{"compound": "Ga1 Ge1 Nb10", "space_group": "C2/m, monoclinic", "method": "DFT (r2SCAN)", "mean interatomic distance between germanium and its 14 nearest neighbouring atoms [Å]": 3.006, "mean interatomic distance between gallium and its 14 nearest neighbouring atoms [Å]": 3.007}